{"compound": "amorphous InGaZnO4 of low density (5.53 g/cm³)", "system": "Ga atom (bonded to 4 O at 1.83 to 1.88 Å), defect-free, quenched sample 7", "method": "HSE06 on r2SCAN geometries", "remark": "such values missed their lab check; a learned potential made the glass", "⁷¹Ga C_Q [MHz]": 18.3}